{"formula": "PrZn2P2", "sg": "P-3m1", "case": "(0001) surface", "xc": "DFT (r2SCAN)", "work function φ [eV]": 3.9}
{"formula": "FeCo3Al2", "sg": "P4/mmm", "case": "(103) surface", "xc": "r2SCAN+rVV10", "work function φ [eV]": 5.0}
{"formula": "(01-15)-oriented In3Te2 surface", "sg": "R-3m", "xc": "DFT (r2SCAN)", "work function φ [eV]": 4.3}
{"formula": "(113)-oriented W7Ti surface", "sg": "P4/mmm", "xc": "r2SCAN+rVV10", "work function φ [eV]": 4.5}
{"formula": "(001)-oriented IrNiScSi3 surface", "sg": "I4/mmm", "case": "without spin polarization", "xc": "DFT (r2SCAN)", "work function φ [eV]": 4.6}
{"formula": "(111)-oriented CuHf2Si4 surface", "sg": "Cmcm", "xc": "r2SCAN+rVV10", "work function φ [eV]": 4.3}
{"formula": "(130)-oriented InMg8 surface", "sg": "C2/m", "xc": "DFT (r2SCAN)", "work function φ [eV]": 3.7}
{"formula": "(121)-oriented Bi3Ba2 surface", "sg": "Immm", "xc": "r2SCAN+rVV10", "work function φ [eV]": 3.2}
{"formula": "(321)-oriented SnAlNb6 surface", "sg": "Pm-3", "xc": "DFT (r2SCAN)", "work function φ [eV]": 3.9}
{"formula": "(01-12)-oriented SnLi4 surface", "sg": "R-3m", "xc": "DFT (r2SCAN)", "work function φ [eV]": 2.6}
{"formula": "Zr2CuSi4", "sg": "Cmcm", "case": "(111) surface", "xc": "r2SCAN+rVV10", "work function φ [eV]": 4.3}
{"formula": "(11-23)-oriented Sb4S3 surface", "sg": "R-3m", "xc": "r2SCAN+D4", "work function φ [eV]": 4.2}